Calculated properties

DFT-PBEsol run on body-centered cubic V(311) surface, film thickness 5.9 Å finished: E_vac − EF = 3.40 eV [experimental value: V (Im-3m): work function = 4.12 eV (thermionic)]